{"formula": "tetragonal Cs2InGaSe4", "sg": "No. 121", "xc": "DFT (LDA)", "remark": "doubtful", "me* [m_0]": 0.23}